Computed values

Within r2SCAN ΔSCF, mercury substituting for gallium in CuAu-I ordered In0.5Ga0.5As (#115) (In and Ga in alternate (001) planes (the real alloy is mostly random), charge -1, atom: Ga with 4 As at 2.42 to 2.49 Å, 4.2 Å from the defect) (remark: such values missed their lab check, which had only other elements; one k-point can split like atoms by about 0.3 eV) is found to have a core-level Ga 2p binding-energy shift (relative to the perfect crystal) of -0.28 eV, an initial-state part of the Ga 2p shift (relative to the perfect crystal) of -0.27 eV and a final-state (screening) part of the Ga 2p shift (relative to the perfect crystal) of -0.01 eV.

A Ga atom (neighbours O at 1.83, 1.85, 1.86 and 1.87 Å; nearest metal Ga at 2.81 Å; 2.18 Å from the defect) at an O vacancy (charge +2; the missing O was bonded to 2 Ga and 1 Zn; nearest metals Ga at 2.0 Å, Zn at 2.2 Å, Ga at 2.2 Å, Ga at 2.9 Å and Ga at 2.9 Å) in amorphous indium gallium zinc oxide with an atomic ratio of In:Ga:Zn = 1:3:2 was studied in r2SCAN ΔSCF (remark: not checked against measurements; a learned potential made the glass; without the cell's charged background, about 0.2 eV higher per unit of positive charge), where its core-level Ga 2p binding-energy shift (relative to its element's mean in the defect-free film) equals 0.38 eV.

Within HSE06 ΔSCF on r2SCAN geometries, a Ga atom (with a share of the trapped electrons; neighbours O at 1.86, 1.90 and 1.92 Å; nearest metal Ga at 2.55 Å; 1.46 Å from the defect) at an O vacancy (charge 0; the missing O was bonded to 2 Ga and 1 Zn; nearest metals Ga at 1.5 Å, Ga at 1.5 Å, Zn at 2.1 Å, Zn at 3.0 Å and Zn at 3.4 Å) in amorphous Ga-Zn mixed oxide with a molar Ga-to-Zn ratio of 1:5 (remark: not checked against measurements; a learned potential made the glass) is found to have a core-level Ga 2p binding-energy shift (relative to its element's mean in the defect-free film) of -0.14 eV.

Within HSE06 ΔSCF on r2SCAN geometries, a Ga atom (neighbours O at 1.81, 1.89, 1.89 and 1.89 Å; nearest metal Ga at 2.96 Å) in amorphous Ga2O3 (defect-free, quenched sample 6) (remark: not checked against measurements; a learned potential made the glass) is found to have a core-level Ga 2p binding-energy shift (relative to its element's mean in the defect-free film) of -0.07 eV.

Within HSE06 ΔSCF on r2SCAN geometries, a Ga atom (neighbours O at 1.93, 1.96, 2.04 and 2.08 Å; H at 1.57 Å; nearest metal Ga at 2.98 Å; 1.57 Å from the defect) at an O vacancy holding two H (charge +2; as one H on metal and a hydroxyl; the missing O was bonded to 3 Ga; nearest metals Ga at 1.8 Å, Ga at 2.3 Å, Ga at 2.7 Å, Ga at 3.0 Å and Ga at 3.0 Å) in amorphous In-Ga mixed oxide with a molar In-to-Ga ratio of 1:2 (remark: not checked against measurements; a learned potential made the glass; without the cell's charged background, about 0.2 eV higher per unit of positive charge) is found to have a core-level Ga 2p binding-energy shift (relative to its element's mean in the defect-free film) of 0.33 eV.

A Ga atom (with a share of the trapped electrons; neighbours O at 1.93, 1.96 and 2.01 Å; nearest metal Zn at 2.57 Å; 1.7 Å from the defect) at an O vacancy holding one H (charge -1; as H on metal; the missing O was bonded to 1 Ga and 3 Zn; nearest metals Zn at 1.3 Å, Ga at 1.7 Å, Zn at 2.0 Å, Zn at 2.1 Å and Zn at 3.2 Å) in amorphous Ga-Zn mixed oxide with a molar Ga-to-Zn ratio of 1:2 was studied in HSE06 ΔSCF on r2SCAN geometries (remark: not checked against measurements; a learned potential made the glass; it may ionize in a larger cell; metals trap two of the electrons, and in HSE06 such forms are almost never as stable as charge +1; without the cell's charged background, about 0.2 eV higher per unit of positive charge), where its core-level Ga 2p binding-energy shift (relative to its element's mean in the defect-free film) equals -0.72 eV.

A Ga atom (with a share of the trapped electrons; neighbours O at 1.88, 1.94 and 1.95 Å; nearest metal In at 2.73 Å; 1.62 Å from the defect) at an O vacancy holding one H (charge -1; as H on metal; the missing O was bonded to 2 In and 1 Ga; nearest metals Ga at 1.6 Å, In at 1.9 Å, In at 2.4 Å, In at 3.1 Å and Ga at 3.1 Å) in amorphous In-Ga mixed oxide with a molar In-to-Ga ratio of 2:1 was studied in HSE06 ΔSCF on r2SCAN geometries (remark: not checked against measurements; a learned potential made the glass; metals trap two of the electrons, and in HSE06 such forms are almost never as stable as charge +1; without the cell's charged background, about 0.2 eV higher per unit of positive charge), where its core-level Ga 2p binding-energy shift (relative to its element's mean in the defect-free film) equals -0.53 eV.

Within HSE06 ΔSCF on r2SCAN geometries, a Ga atom (neighbours O at 1.82, 1.85 and 1.86 Å; H at 1.56 Å; nearest metal Ga at 3.01 Å; 1.56 Å from the defect) at an O vacancy holding two H (charge +2; as one H on metal and a hydroxyl; the missing O was bonded to 2 In and 2 Ga; nearest metals Ga at 1.8 Å, In at 2.4 Å, Ga at 2.4 Å, In at 2.4 Å and Ga at 3.4 Å) in amorphous In-Ga oxide (In:Ga = 3:1) (remark: not checked against measurements; a learned potential made the glass; without the cell's charged background, about 0.2 eV higher per unit of positive charge) is found to have a core-level Ga 2p binding-energy shift (relative to its element's mean in the defect-free film) of -0.21 eV.